Computed values

Calculations on Cs12Cu5V6O24 [C2/m] with r2SCAN+U yield a shear modulus of elasticity of 6 GPa and a Young's modulus of 16 GPa.